* (100)-oriented tetragonal PuOF surface [P4/nmm], 9.8 Å film: DFT-r2SCAN (remark: doubtful: it includes the strain energy of another functional's geometry) surface energy 0.7 J/m²
* tetragonal Ca₂HfPt₄Ga₃ [P4̄m2], neutral Pt vacancy defect (VPt) (site 2 of 3), 30-atom cell, from the pure elements: PET-OMat-S (machine-learned potential) E_form 1.8 eV
* orthorhombic NaCdVO₄ [Cmcm], Cl-on-O substitution (Cl_O) (2-fold site), 1 in 16: DFT-HSE06 substitution energy E_sub 2.0 eV
* tetragonal Sr₂PdNi₃As₄ [P4̄m2]: mTASK average DOS within approximately ±0.4 eV of the Fermi level 0.541 states/eV per atom
* (100)-oriented K2NiF4-type Ba₂SnO₄ surface, 8.3 Å film: HSE12 calculated smallest direct gap 4.098 eV
* (110)-oriented tetragonal Mn₂AlSi surface [P4/mmm], 6.1 Å film: DFT-r2SCAN workfunction 4.6 eV
* triclinic Mn₃Fe₆Co₄Ni₂ [P1̄]: MEAM (force field) mean atomic volume 12 Å^3/atom
* (100)-oriented tetragonal Sc₂MoGa₅ surface [I4mm], 15.3 Å film: DFT-PBEsol workfunction 4.4 eV
* trigonal MgCuAs [P3m1], neutral Cu vacancy defect (VCu) (10-fold site), 54-atom cell: DFT (LDA) (remark: doubtful: the average over energy may be far from the value at the Fermi level itself, and can even change the other way) average DOS within approximately ±0.4 eV of the Fermi level 0.093 states/eV per atom
* (101̄1)-oriented rhombohedral Ir₂Pd₃ surface [R3̄m], 7.1 Å film: DFT-PBEsol surface energy 2.4 J/m²
* Fe6PdNi5 [Cmmm], (010) surface, 15.9 Å film: HSE12s (remark: doubtful: the cells may be in different spin or electronic states, so their differences needn't come from the stated change) average DOS within approximately ±0.2 eV of the Fermi level 0.227 states/eV per atom, electron spin polarization in an energy window around EF -14.92 %, largest single-site spin moment (m_max) 3.498 μB
* (112̄0)-oriented rhombohedral CaRuO₃ surface [R3̄c], 8.2 Å film: DFT-HSE06 (remark: doubtful) calculated band gap 1.0 eV [measured: bulk CaRuO3 (Pnma): band gap 0 eV (a metal, no gap)]
* SnTe3 [P4/mmm], (110) surface, 15.7 Å film: DFT (LDA) (remark: doubtful) workfunction 4.8 eV
* (0001)-oriented rhombohedral Ti₃W₄ surface [R3̄m], 19.0 Å film: DFT-PBEsol average DOS within approximately ±0.2 eV of the Fermi level 0.919 states/eV per atom
* ScHfZn₂, (110) slab, about 9 Å thick: optB88-vdW workfunction 4.3 eV
* Ti2TaW2N5 [P3m1]: r2SCAN+SOC average DOS within approximately ±0.4 eV of the Fermi level 0.417 states/eV per atom